Calculated properties

| formula | symmetry | system | functional | remark | result |
|---|---|---|---|---|---|
| Mo(110) + 4.8 N/nm² (adsorbed on the bare surface) | - | reaction N(g) → N(surface), A = 0.84 nm² per surface cell | RPBE//r²SCAN+rVV10 | r2SCAN+rVV10 missed its lab check | mean energy change of the reaction on going from zero to this coverage -6.48 eV |
| bare W(110) surface | - | inhibitor layer of 1-octanethiol (bound by OctSH → C8H17S* + ½ H2), slab cell with a surface area of 1.48 nm² | rev-vdW-DF2//r²SCAN+rVV10 | r2SCAN+rVV10 missed its lab check on layers' densities and losses | θ_sat, until sites run out or further molecules gain over 2.0 eV less than the first 6.1 molecules per nm² |
| interstitial H in amorphous In-Zn oxide (In:Zn = 1:2) | - | 156-atom sample no. 2 | HSE06 (relaxed in HSE06) | a learned potential made the glass; the activation energy is too high, to judge by measurements; corrected for the glass's own relaxation | E_m (long-range, from the deepest site), q = +1 1.47 eV |
| gaseous TaCl4(dmae)⁻ | - | doublet, anion of: tetrachloro(2-dimethylaminoethoxo)tantalum | ωB97X-D3(BJ) | - | smallest angle between Ta–Cl and Ta–N bonds at the same Ta atom 82 deg; θ_max(Cl–Ta–N) 176 deg; smallest angle between Ta–Cl and Ta–O bonds at the same Ta atom 88 deg; θ_max(Cl–Ta–O) 156 deg; ∠N–Ta–O 75 deg |
| gas-phase reaction As(NH2)3 → As(NH2)2 + NH2 | - | - | ωB97M(2)//PBE0-D3(BJ) | not checked against measurements | DH_298 (bond dissociation enthalpy) 303.5 kJ/mol |
| perovskite polymorph of SrTiO₃ | - | coherent (111) epilayer on BaSnO₃ substrate, SG Cc | PBEsol | not checked against measurements | ΔE_strain relative to the unstrained structure 337.5 meV per formula unit; average in-plane stress (tensile positive) 13.2 GPa; epitaxial strain (biaxial, positive if tensile) 5.89 % |
| reactant complex of the gas-phase abstraction Pt(CH3)3Cp + OH → Pt(CH2)(CH3)2Cp + H2O | - | spin multiplicity 2 | PBE0-D3(BJ)//ωB97X-D3(BJ) | not checked against measurements | ΔH(298 K) relative to separated reactants -16.1 kJ/mol |
| aqueous [Zn(C6H6O7)(H2O)3] | - | octahedral, singlet, ligand bound by 1 alcohol OH and 2 carboxyl O, protonated at carboxyl O and coordinated alcohol O; ligand, in any protonation state: citrate | B3LYP-D4/C-PCM with 12 explicit outer waters | - | mean length of the Zn–O bonds to the ligand's carboxyl donors 2.114 Å; mean bond length from Zn to the ligand's alcohol OH 2.174 Å; average Zn–OH₂ bond length 2.108 Å; number of hydrogen bonds accepted from the solute by outer-shell water molecules 7; number of solute–outer water hydrogen bonds with the solute as acceptor 7 |
| 2.9 HF/nm² adsorbed on fluorinated α-Al₂O₃(0001) with an initial bridging-F coverage of 15.3 nm⁻² | - | removal of one surface atom as H2O(g), A = 1.37 nm² per surface cell | HSE06//r²SCAN+rVV10 | not checked against measurements; a rebuilt layer, which a real surface needn't reach; an upper bound | ΔE_removal at the most favorable site found, with any ligands drawn from the surface 1.27 eV |
| tetragonal (P42/nmc) Hf0.5Zr0.5O2 with Sb on 12.5% of the cation sites and compensating vacancies on 3.12% of the O sites | - | stress-free, one quasi-random Hf14Zr14Sb4O62 cell | HSE06 on r²SCAN+rVV10 geometries | the same calculation in r2SCAN+rVV10 missed its lab check; the tetragonal cell is distorted, and is tetragonal only on average | energy difference from the polar Pca2_1 phase, E − E(Pca2_1) -13.3 meV per formula unit |
| GaMe2(OiPr) adsorbed on α-cristobalite SiO2(101) with 4.9 single silanols per nm² | - | molecular adsorption, coverage 0.61 nm⁻² | r²SCAN+rVV10 | this method missed its lab check; counts from the monomer, though the vapour can be largely dimers | E_slab+ads − E_slab − E_ads,free -1.47 eV |
| amorphous ternary oxide containing indium and zinc in a mole ratio of 2 to 1 | - | In atom (bonded to 6 O at 2.15 to 2.27 Å), melt-quench model no. 2, without defects | HSE06 on r²SCAN geometries | such values missed their lab check, which had only other elements; a learned potential made the glass | ¹¹⁵In quadrupolar coupling constant C_Q 102 MHz |
| beta-Si3N4 | P63/m | C on N's site next to C on Si's site, charge +2, spin 1/2, on the N site with 3 Si at a mean 1.73 Å, about Cs symmetry, nucleus: C with 1 N at 1.44 Å, 1 C at 1.47 Å and 1 Si at 1.95 Å, part of the defect and with the most spin | HSE06 | - | principal ¹³C hyperfine coupling constant of smallest magnitude 38.8 MHz; principal ¹³C hyperfine coupling constant of intermediate magnitude 40.1 MHz; largest-magnitude principal component of the carbon-13 HFC tensor 276 MHz; core-polarization contribution to the ¹³C isotropic hyperfine coupling constant -93.4 MHz |
| the gas-phase ion-pair formation e⁻ + ScCl2(OEt) → ScCl2⁻ + OEt⁺ (rearranged) + e⁻ | - | - | r²SCAN-D4//ωB97X-D3(BJ) | not checked against measurements | thermochemical threshold E_th(0 K) 9.97 eV |
| gaseous Ru(allyl)Br | - | name: (allyl)bromoruthenium | ωB97M-V//ωB97X-D3(BJ) | - | E(anion, optimized) − E(anion, neutral geometry) -0.09 eV |
| clean amorphous InGaZnO₄ surface | - | surface In atom (bonded to 4 O, and to O of the adsorbate; 1.2 Å below the adsorbate-free surface's top heavy atom) beside intact adsorbed RuO4, θ = 0.86 nm⁻² | HSE06 ΔSCF on r²SCAN+rVV10 geometries | its lab check passed, but had no case like this; one small patch, and a learned potential made the glass; its calibration, in a metal, may not carry over | In 3d5/2 core-level binding energy (CLBE, from the surface's pre-adsorption vacuum level, aligned to one measured peak) 450.73 eV |
| F on O's site in amorphous In-Ga oxide (In:Ga = 1:2) | - | at an O site originally bonded to Ga at 1.85 Å, In at 2.12 Å, In at 2.19 Å, Ga at 2.21 Å, Fermi level at the conduction band minimum, against ½F2 and ½O2 | r2SCAN | a learned potential made the glass; not checked against measurements; one site in one model | E^f (q = +1) -0.51 eV |
| free-standing ZrO₂ slab (parent phase: tetragonal P42/nmc, orientation: (101), cation layers: 5) | - | indexed in a 3.6 × 3.6 × 5.2 Å basis, double-sided HCl adsorption, 1 per side per 45 Å² cell | r²SCAN+rVV10 | not checked against measurements | average M–OH bond length for surface OH coordinated to 2 cations 2.26 Å; mean QTAIM charge of surface OH with 2 nearest-neighbour cations -0.72 e |
| the reaction SiH4* → SiH3* + H* on Si-terminated ZrSi2(021) (axes c < a < b) | - | - | RPBE//rev-vdW-DF2 | DFT didn't follow the whole path; the reactant is unbound in this method, so this means little | energy barrier for the surface reaction from the adsorbed initial state 0.27 eV |
| aqueous cleavage of the Si-Si bond of SiH2(OH)-SiH2BH3⁻ (a cluster model of boron-doped silicon) by HF | - | associative pathway, 3 additional explicit waters, etchant concentration 1 mol/L | ωB97M-V/C-PCM//B3LYP-D4 | this method missed its lab check | free energy of the pre-reaction complex with respect to the isolated reactants at 25 °C 17.2 kJ/mol; ΔG of the adduct intermediate with respect to the separate reactants at 25 °C 76.2 kJ/mol; Gibbs energy ΔG of the second TS (silicon–silicon bond cleavage and hydrogen transfer) relative to the separate reactants at 25 °C 140.2 kJ/mol; relative free energy of the product complex (PC) at 25 °C, with the sum of the isolated reactants set to zero -100.8 kJ/mol |
| freestanding HfO₂ membrane with (111) faces and 2 cation layers, derived from the polar oIII polymorph (Pca2_1) | - | c-axis polarization, 4 H₂O added to each side of the slab, in-plane cell area 45 Å² | r²SCAN+rVV10 | not checked against measurements | bulk energy of the parent phase with respect to monoclinic P21/c bulk 44.8 meV per cation |
| S at the Σ7 (213̄0) symmetric tilt boundary about [0001] in hcp Ru | - | taking the place of ruthenium atoms, 1.64 solute atoms per square nanometre | r2SCAN | - | closest S-Ru approach 2.21 Å; q_Bader(S solute) -0.57 e; increase in normal expansion over the pure, solute-free grain boundary -0.07 Å |
| C15 LaRh₂ | Fd3̄m | structure optimized with r2SCAN | r2SCAN | - | ρ₀λ product (constant mean free path approximation) 17.9 ×10⁻¹⁶ Ω m² |
| oxygen vacancy with incorporated hydrogen near the interface between amorphous Al₂O₃ and the amorphous InGaZn₄O₇ beneath it | - | within non-crystalline InGaZn₄O₇, 0.2 Å from interface no. 2 | HISS | one site in one model; a lower structure may be missing; the passivant doesn't stay bonded at the defect; includes a wider rearrangement of the stack; not checked against measurements | energy released on binding a free H atom, with the Fermi level at the valence-band maximum of amorphous InGaZn₄O₇ 6.25 eV; binding energy E_b referenced to an isolated H atom, positive for a bound state, for the Fermi level at the middle of the amorphous InGaZn₄O₇ band gap 4.55 eV |
| gaseous CoClBr2⁺ | - | quartet, rearranged, cation of: dibromochlorocobalt | ωB97X-D3(BJ) | - | interatomic distance d(Co-Cl) 2.064 Å; shortest cobalt–bromine distance 2.548 Å |
| gaseous PCl4 | - | name: phosphorus tetrachloride | CCSD(T)//ωB97X-D3(BJ) | not checked against measurements | IE_v 8.72 eV; adiabatic ionisation potential (AIP) 6.82 eV; vertical EA 2.44 eV; EA_adiab 3.71 eV; vertical detachment energy of the anion 4.57 eV |
| 2H-MoSe₂:As (P63/mmc, [As] = 5.0×10²⁰ cm⁻³, 1.56% of Se sites) | - | bulk layered structure, periodically repeated neutral impurities, r2SCAN+rVV10 lattice of the pure host, spin-orbit coupling not included | r²SCAN on r²SCAN+rVV10 geometries | not checked against measurements | Fermi level position below the VBM in a rigid-band model of the undoped host with the same number of holes 0.240 eV; DOS at the Fermi level in the rigid-band approximation (undoped host, same hole density) 3.3e+21 per eV per cm³ |
| thermal NiSi ALD (substrate: Ni/Si-terminated NiSi(111), first pulse: CpNi(NO), second pulse: Si₂H₆) | - | doses: 10 Pa for 2 s then 100 Pa for 10 s, with 5 s purges | a mean-field microkinetic model on RPBE//rev-vdW-DF2 (worse than guessing on published processes) | this model missed its lab check; the model has no sink for the precursor's carbon, so any that stays limits growth; saturation is unsure, as dense layers rebuild the surface; no growth of NiSi, with solid Si3N4 favoured; that may be false, as this functional puts deposition too far uphill; not yet steady | net growth per cycle (GPC) of Ni at 200 °C 0.022 atoms/nm²; net growth per cycle (GPC) of Si at 200 °C 0.0090 atoms/nm²; net growth per cycle (GPC) of Ni at 300 °C 0.013 atoms/nm²; net growth per cycle (GPC) of Si at 300 °C 0.027 atoms/nm² |
| gaseous HfCl3(OAc) | - | name: (acetato)trichlorohafnium | binary-encounter-Bethe (BEB) theory on Hartree-Fock orbitals with an ωB97M-V threshold | not checked against measurements; Hartree-Fock's electronic state may differ from DFT's | total electron impact ionisation cross-section at 100 eV 18.1 Å²; total electron impact ionisation cross-section at 200 eV 14.7 Å²; total electron impact ionisation cross-section at 500 eV 8.78 Å²; total electron impact ionisation cross-section at 1000 eV 5.36 Å² |
| surface reaction Co(CO)₂(NO)_ads → Co(CO)(NO)_ads + CO_ads at the Co/Si-terminated (100) surface of CoSi | - | - | harmonic transition-state theory on r²SCAN+rVV10//rev-vdW-DF2 | the same calculation in rev-vdW-DF2 missed its lab check on barriers; the slab's lower magnetic state isn't used | log10 k_fwd (s⁻¹) at 200 °C 12.0; log10 k_fwd (s⁻¹) at 300 °C 12.1; log10 k_fwd (s⁻¹) at 400 °C 12.3; log10(k_rev/s⁻¹) at 300 °C, per site at unit coverages 6.8 |
| single Mo adatom on the Cu(100) surface whose outermost layer is one-quarter Pt | - | - | transition-state theory on RPBE with r²SCAN+rVV10's prefactor | not checked against measurements; functionals disagree on its spin; the added element's arrangement is assumed; the prefactor is assumed, and may be tenfold off | Γ_ex per path for adatom exchange with a surface atom at 25 °C 320 s⁻¹; Γ_ex per path for adatom exchange with a surface atom at 100 °C 32000 s⁻¹; Γ_ex per path for adatom exchange with a surface atom at 250 °C 6.1e+06 s⁻¹; Γ_ex per path for adatom exchange with a surface atom at 400 °C 1.1e+08 s⁻¹ |
| Cu native-oxide surrogate, Cu₂O(100) with 5.6 bridging OH per square nanometer | - | reaction O-[C6H11]* + Hf(NMe2)4 → O-Hf(NMe2)3* + [C6H11]NMe2 (Hf(NMe2)4 = tetrakis(dimethylamido)hafnium) at a full inhibitor layer of 3-hexyne (bound by hexyne + H* → C6H11*; 2.8 per nm²), less one molecule per cell,, slab cell with a surface area of 1.43 nm² | r²SCAN+rVV10 | an unconfirmed saddle | Bader atomic charge of the O atom taking part in the reaction, at the transition state -1.16 e; Bader atomic charge of the C atom taking part in the reaction, at the transition state 0.66 e; Bader atomic charge of the Hf atom taking part in the reaction, at the transition state 2.46 e; Bader atomic charge of the N atom taking part in the reaction, at the transition state -1.25 e |